First-principles data

TiCuAuAl [F-43m]
functional: r2SCAN
wavelength (dip in reflectance): 540 nm
reflectance (dip in reflectance): 36 %

lanthanum yttrium germanide (LaYGe3) [Cmcm, orthorhombic]
functional: r2SCAN
wavelength (dip in reflectance): 470 nm
reflectance (dip in reflectance): 46 %

Ba2MgAg4Zn3 intermetallic [P-4m2, tetragonal]
functional: r2SCAN
wavelength (dip in reflectance): 490 nm
reflectance (dip in reflectance): 67 %

Zn5GaAl6 intermetallic [C2/m, monoclinic]
functional: r2SCAN
wavelength (dip in reflectance): 660 nm
reflectance (dip in reflectance): 78 %

La2PdCu3 intermetallic [Fmmm, orthorhombic]
functional: r2SCAN
wavelength (dip in reflectance): 580 nm
reflectance (dip in reflectance): 41 %

ScTe2 [Cmcm]
functional: r²SCAN+rVV10
wavelength (dip in reflectance): 440 nm
reflectance (dip in reflectance): 36 %

TiPt2Zn intermetallic [I4/mmm, tetragonal]
functional: r2SCAN
wavelength (dip in reflectance): 740 nm
reflectance (dip in reflectance): 49 %

Mg7Au2Ga intermetallic [P3m1, trigonal]
functional: r2SCAN
wavelength (dip in reflectance): 700 nm
reflectance (dip in reflectance): 54 %

ZrPdAuZn intermetallic [F-43m, cubic]
functional: r2SCAN
wavelength (dip in reflectance): 420 nm
reflectance (dip in reflectance): 34 %

BaMn2Al9 intermetallic [P6/mmm, hexagonal]
functional: r2SCAN
wavelength (dip in reflectance): 410 nm
reflectance (dip in reflectance): 51 %

MoRh3Zn2 intermetallic [P4/mmm, tetragonal]
functional: r2SCAN
wavelength (dip in reflectance): 460 nm
reflectance (dip in reflectance): 56 %

Ba2InGa3 intermetallic [Fmmm, orthorhombic]
functional: r2SCAN
wavelength (dip in reflectance): 610 nm
reflectance (dip in reflectance): 26 %

Sc3Pt4Ge4 [Immm]
functional: r2SCAN
wavelength (dip in reflectance): 470 nm
reflectance (dip in reflectance): 44 %

CaCuSn2 intermetallic [P21/m, monoclinic]
functional: r2SCAN
wavelength (dip in reflectance): 470 nm
reflectance (dip in reflectance): 49 %

alpha-PbMgNa2
functional: r2SCAN
wavelength (dip in reflectance): 420 nm
reflectance (dip in reflectance): 45 %

La8As4Se3S [R-3m, rhombohedral]
functional: r²SCAN+rVV10
wavelength (dip in reflectance): 390 nm
reflectance (dip in reflectance): 24 %

Hf3TiRh4 [P4/mmm]
functional: r2SCAN
wavelength (dip in reflectance): 510 nm
reflectance (dip in reflectance): 35 %

ScTa4Ru5 intermetallic [P4/mmm, tetragonal]
functional: r2SCAN
wavelength (dip in reflectance): 720 nm
reflectance (dip in reflectance): 46 %

Mn2FeAl [P4mm]
functional: r2SCAN
wavelength (dip in reflectance): 510 nm
reflectance (dip in reflectance): 50 %

VFeCoSn intermetallic [F-43m, cubic]
functional: r2SCAN
wavelength (dip in reflectance): 560 nm
reflectance (dip in reflectance): 51 %

Y2RhGa intermetallic [P21/m, monoclinic]
functional: r2SCAN
wavelength (dip in reflectance): 430 nm
reflectance (dip in reflectance): 43 %

MgTi4Zn5 [P4/mmm]
functional: r2SCAN
wavelength (dip in reflectance): 560 nm
reflectance (dip in reflectance): 51 %

Ta2MoZn [P4/mmm]
functional: r2SCAN
wavelength (dip in reflectance): 470 nm
reflectance (dip in reflectance): 51 %

Sr3Rh2O7 [I4/mmm]
functional: r2SCAN
wavelength (dip in reflectance): 740 nm
reflectance (dip in reflectance): 19 %

LaRhZn intermetallic [Pnma, orthorhombic]
functional: r2SCAN
wavelength (dip in reflectance): 670 nm
reflectance (dip in reflectance): 51 %

La2Rh5Ga2Sn intermetallic [P4/mbm, tetragonal]
functional: r2SCAN
wavelength (dip in reflectance): 460 nm
reflectance (dip in reflectance): 42 %

BaTiSeS2 [C2221]
functional: r2SCAN
wavelength (dip in reflectance): 480 nm
reflectance (dip in reflectance): 28 %

Y4Mg3Bi intermetallic [R-3m, rhombohedral]
functional: r2SCAN
wavelength (dip in reflectance): 480 nm
reflectance (dip in reflectance): 50 %

Ca2MgAu2Ga3 intermetallic [Cm, monoclinic]
functional: r2SCAN
wavelength (dip in reflectance): 530 nm
reflectance (dip in reflectance): 55 %

Zr4C2BiAs [P-6m2, hexagonal]
functional: r2SCAN
wavelength (dip in reflectance): 440 nm
reflectance (dip in reflectance): 37 %

Y4Rh3Au [P4/mmm]
functional: r2SCAN
wavelength (dip in reflectance): 490 nm
reflectance (dip in reflectance): 32 %

Ti2TcRu intermetallic [Fm-3m, cubic]
functional: r2SCAN
wavelength (dip in reflectance): 460 nm
reflectance (dip in reflectance): 59 %